Computed values

When CaPdAl4 (Cmcm) is calculated with r²SCAN, the density of states at the Fermi level is 0.30 per eV per atom. We ran r²SCAN on Y8CAs3Se4 (R-3m) and found that its density of states at the Fermi level is 0.32 per eV per atom. When La2BiSe (R-3m) is calculated with r²SCAN+rVV10, the density of states at the Fermi level is 0.48 per eV per atom. When Cu2SeF (C2/m) is calculated with r²SCAN, the density of states at the Fermi level is 0.41 per eV per atom. When ZrMn10Si2 (P2_1) is calculated with r²SCAN, the density of states at the Fermi level is 0.62 per eV per atom. When Sr2PtGa3 (Fmmm) is calculated with r²SCAN, the density of states at the Fermi level is 0.55 per eV per atom. When Ca2PdAl3 (P63/mmc) is calculated with r²SCAN, the density of states at the Fermi level is 0.36 per eV per atom. When TaVMn2 (P4/mmm) is calculated with r²SCAN, the density of states at the Fermi level is 0.25 per eV per atom. We ran r²SCAN on La2MnIr4P3 (P-4m2) and found that its density of states at the Fermi level is 0.47 per eV per atom. We ran r²SCAN on ScCo2P2 (I4/mmm) and found that its density of states at the Fermi level is 0.33 per eV per atom. When Sc3CoZn (Fmmm) is calculated with r²SCAN, the density of states at the Fermi level is 0.56 per eV per atom. When CuInTiS4 (Imma) is calculated with r²SCAN, the density of states at the Fermi level is 0.013 per eV per atom.